Computed values

hexagonal Sn3Cu (P6_3/mmc) was studied in r2SCAN+D3(BJ) (remark: doubtful), where its density of states within about 0.2 eV of the Fermi energy equals 0.508 states/eV per atom.

Within LDA (VWN), cubic NiVSi (F-43m) is found to have a density of states within about 0.2 eV of the Fermi energy of 1.389 states/eV per atom, a ⟨vF⟩ of 1.448 10⁵ m/s, a spin polarisation of the electronic states near the Fermi level of 71.21 % and a largest local spin magnetic moment μ_spin of 0.627 μB.